{"formula": "rutile stannic oxide", "case": "Au_Sn defect, charge 0, spin 1/2, about C2h symmetry, nucleus: Sn with 6 O at 2.05 to 2.07 Å, 5.73 Å from the atom with the most spin, mean of 4 alike", "xc": "DD-PBE0 on HSE06 geometries", "remark": "the isotropic part lacks core polarization", "isotropic ¹¹⁹Sn hyperfine coupling constant A_iso [MHz]": 6.79, "¹¹⁹Sn dipolar hyperfine coupling T (A∥ = a_iso + 2T) [MHz]": 0.21}